{"formula": "ZnInGaO4", "sg": "R3m, no. 160", "case": "Ga-site Na (Na_{Ga}), ordered model, q = -2, n_def = 1×10²⁰ cm⁻³, without phonon-carrier scattering", "xc": "PBEsol (partly with r2SCAN force constants) + T-matrix and Boltzmann transport", "remark": "the same calculation in r2SCAN missed its lab check on dopants that give free carriers; the defect's scattering is probably a little low; the real, disordered material conducts heat much less well", "average defect scattering rate of 1.5 THz phonons from the force-constant difference alone [ns⁻¹]": 2.8}